{"compound": "K2CdZnF6", "space_group": "Fm-3m", "method": "HSE06", "calculated energy band gap [eV]": 5.60}
{"compound": "RbZnSn3", "space_group": "Cmcm", "system": "(010) surface", "method": "r2SCAN", "specific surface energy [J/m²]": 0.40}
{"compound": "Li3Pd4Bi", "space_group": "I4/mmm", "method": "r2SCAN", "formation energy per atom [eV per atom]": -0.42}
{"compound": "Y3CuO", "space_group": "Cmcm", "system": "no spin", "method": "r2SCAN", "K_0 [GPa]": 82}